Calculations on orthorhombic strontium nickel tantalum oxide (Sr4NiTaO8) (Cmmm, #65) with r2SCAN+U yield an effective density of states for holes at T = 300 K of 7.2e+19 cm⁻³, an energy offset ΔE to the next same-spin valence band of 0.60 eV and a splitting between the highest spin-up and highest spin-down valence states of 0.70 eV.
Calculations on monoclinic neptunium tin fluoride (NpSn2F8) (C2/m, #12) with r2SCAN+rVV10 yield an effective density of states for holes at T = 300 K of 2.2e+20 cm⁻³, an energy offset ΔE to the next same-spin valence band of 0.11 eV and a splitting between the highest spin-up and highest spin-down valence states of 0.78 eV.
With r2SCAN+U, we obtain for rhombohedral lithium iron plutonium oxide (Li2FePuO6) (R3, #146) an effective density of states for holes at T = 300 K of 3.2e+20 cm⁻³, an energy offset ΔE to the next same-spin valence band of 0.00 eV and a splitting between the highest spin-up and highest spin-down valence states of 0.30 eV.
With r2SCAN+U, we obtain for triclinic Ni2CoMn3(PO4)6 (P1, #1) an effective density of states for holes at T = 300 K of 1.8e+20 cm⁻³, an energy offset ΔE to the next same-spin valence band of 0.73 eV and a splitting between the highest spin-up and highest spin-down valence states of 0.86 eV.